First-principles data

the reaction Ti(CH3)Cl3* → TiCl3* + CH3* on Si-terminated C54-TiSi2(111) precovered with 8.8 CH3 per nm², 1.36 nm² cell; optB88-vdW//rev-vdW-DF2 (remark: the same calculation in rev-vdW-DF2 missed its lab check on clean surfaces' barriers; the surface itself rearranges; an adsorbed state may be short-lived; it may split as it lands; the layer rearranges into a higher form than its reference, and a lower one may exist; may include a further rebuilding of the surface; only an estimate, as no saddle converged); transition-state energy relative to the adsorbed reactant: 2.46 eV
AlN, Zn_Al-Ge_Al complex, charge -1, spin 1/2, about C1 symmetry, nucleus: Al with 4 N at 1.84 to 1.90 Å, 3.21 Å from the atom with the most spin; PBEsol on HSE06 geometries (remark: this charge is never the stable one); ²⁷Al quadrupolar coupling constant: -4.23 MHz; net spin within the atom's Voronoi cell: 0.015 electrons